Computed values

Crystal  Symmetry  Case  Method  Result  experiment
AlMo2B3O9  C2/c, no. 15  u: 4.3, double counting: following, bands: r2scan, kelvin: 600  r2SCAN+DMFT at 600 K with U = 4.3 eV, paramagnetic  paramagnet's gap by DMFT 2.5 eV; paramagnet's largest lasting local moment along one axis by DMFT 2.85 μB; largest instantaneous local moment along one axis by DMFT 2.99 μB  -
VTi2Sr3N6  P4/nmm, no. 129  u: 5.8, j: 0.29, double counting: fixed, bands: pbesol, kelvin: 600  PBEsol+DMFT at 600 K with U = 5.8 eV, J = 0.29 eV and a fixed double counting, paramagnetic  paramagnet's gap by DMFT 0.0 eV; mass enhancement by DMFT 2.65; electronic heat capacity coefficient γ by DMFT, per formula unit 20.5 mJ/(mol K²); paramagnet's largest lasting local moment along one axis by DMFT 0.69 μB; largest instantaneous local moment along one axis by DMFT 1.61 μB  -
Nb3V2Mn7  R3m  -  r2SCAN+DMFT at 600 K with a fixed double counting, paramagnetic  paramagnet's gap by DMFT 0.0 eV; largest instantaneous local moment along one axis by DMFT 3.45 μB; paramagnet's largest lasting local moment along one axis by DMFT 3.18 μB  -
Pd5CoNb2  P-4m2, no. 115  double counting: fixed, bands: r2scan, kelvin: 600  r2SCAN+DMFT at 600 K with a fixed double counting, paramagnetic  paramagnet's gap by DMFT 0.0 eV; mass enhancement by DMFT 1.27; electronic heat capacity coefficient γ by DMFT, per formula unit 12.9 mJ/(mol K²); paramagnet's largest lasting local moment along one axis by DMFT 0.32 μB; largest instantaneous local moment along one axis by DMFT 1.73 μB  -
Mn6Mo3TiGe2  P3m1, no. 156  double counting: fixed, bands: r2scan, kelvin: 600  r2SCAN+DMFT at 600 K with a fixed double counting, paramagnetic  paramagnet's gap by DMFT 0.0 eV; paramagnet's largest lasting local moment along one axis by DMFT 1.19 μB; largest instantaneous local moment along one axis by DMFT 2.26 μB  -
IrFe3Ba2As4  P4/nmm, no. 129  -  r2SCAN+DMFT at 600 K with a fixed double counting, paramagnetic  paramagnet's gap by DMFT 0.0 eV; largest instantaneous local moment along one axis by DMFT 2.23 μB; paramagnet's largest lasting local moment along one axis by DMFT 1.34 μB  -
Pd4TiSc3Sb4  P-43m, no. 215  double counting: fixed, bands: r2scan, kelvin: 600  r2SCAN+DMFT at 600 K with a fixed double counting, paramagnetic  paramagnet's gap by DMFT 0.0 eV; mass enhancement by DMFT 1.34; electronic heat capacity coefficient γ by DMFT, per formula unit 19.8 mJ/(mol K²); paramagnet's largest lasting local moment along one axis by DMFT 0.68 μB; largest instantaneous local moment along one axis by DMFT 1.66 μB  -
hexagonal SnMn3  P63/mmc, no. 194  double counting: fixed, kelvin: 600  r2SCAN+DMFT at 600 K with a fixed double counting, paramagnetic  paramagnet's gap by DMFT 0.0 eV; paramagnet's largest lasting local moment along one axis by DMFT 3.30 μB; largest instantaneous local moment along one axis by DMFT 3.54 μB  SnMn3 (P63/mmc): band gap 0 eV (a metal, no gap)